O-deficient site (V_O) with added S close to the a-Al2O3/a-In3GaZn2O8 interface, z = 0.4 Å into amorphous In3GaZn2O8, with z = 0 at interface 1
functional: HISS
remark: one site in one model; the glass itself may hold the carrier; includes a wider rearrangement of the stack; the same calculation in HSE06 missed its lab check
transition level above valence band of amorphous In3GaZn2O8 (+2/0): 2.56 eV

substrate-free HfO2 film 6 cation layers thick, cut parallel to the (110) plane of the tetragonal P42/nmc crystal, orientation given for a 3.6 × 3.6 × 5.2 Å bulk cell, 1 × 2 nitrogen atoms replacing 1 × 3 oxygen atoms per 26 Å² cell on each face
functional: r²SCAN+rVV10
remark: not checked against measurements
energy of the crystal that it was cut from relative to the bulk monoclinic (P21/c) phase: 127.8 meV per cation